famatinite Cu3S4Sb ([110], [001] shear strain component = +2.25%) was studied in PBEsol, where its average distance from each atom to its closest neighbor equals 2.284 Å, its shortest bond length from Cu to its first coordination sphere equals 2.257 Å and its largest Cu–ligand distance in the first coordination shell equals 2.267 Å. Within PBEsol, Ag3B2La in P6/mmm (with the lattice vectors of LaRh3B2) is found to have an average distance from each atom to its closest neighbor of 2.367 Å and an average Ag-site bond length (4 nearest neighbors) of 2.215 Å. CuTi in P4/mmm (with the lattice vectors of MoCu) was studied in PBEsol, where its average distance from each atom to its closest neighbor equals 2.555 Å and its average Ti-site bond length (12 nearest neighbors) equals 2.669 Å. purple plague (AuAl2) in Fm-3m (+1.6% biaxial strain in the (110) plane, other dimensions held) was studied in PBEsol, where its average distance from each atom to its closest neighbor equals 2.623 Å, its shortest bond length from Au to its first coordination sphere equals 2.623 Å and its largest Au–ligand distance in the first coordination shell equals 2.631 Å.